We ran r2SCAN+U+rVV10 and HSE06 on VW$_{2}$Se$_{2}$S$_{4}$ (P3m1, #156) and found that its static k value is 12.
We ran r²SCAN on NbBO4 (I41/amd) and found that its static k value is 17.
When Mo$_{3}$Se$_{2}$S$_{4}$ (P$\bar{6}$m2, #187) is calculated with r2SCAN and r2SCAN+rVV10, the static k value is 12.
We ran r2SCAN+rVV10 and HSE06 on RuOF$_{2}$ (Immm, #71) and found that its static k value is 26.
We ran r2SCAN and r2SCAN+rVV10 on cuprous sulfate (Fddd, #70) and found that its static k value is 8.
We ran r2SCAN+U and HSE06 on cobalt(III) fluoride (C2/c, #15) and found that its static k value is 8.
We ran r²SCAN on lead disulfide (I4/mcm, #140) and found that its static k value is 81.
When Pb$_{2}$AuI$_{7}$ (P$\bar{1}$, #2) is calculated with r2SCAN and r2SCAN+rVV10, the static k value is 22.